Calculated properties

Compound & Space group & System & Theory & Remark & Principal ¹³C hyperfine value (smallest in size) [MHz] & Principal ¹³C hyperfine value (middle in size) [MHz] & Principal ¹³C hyperfine value (largest in size) [MHz] & Core-polarization part of the isotropic ¹³C hyperfine coupling [MHz] \\
\hline
4H-SiC & P63mc & B on C's site next to interstitial O, 4H polytype, charge 0, spin 1/2, on the hexagonal site of C, about Cs symmetry, nucleus: C with 4 Si at 1.88 to 1.91 Å, 2.92 Å from the atom with the most spin & HSE06 & this charge is never the stable one & 79.4 & 79.8 & 109 & -9.25 \\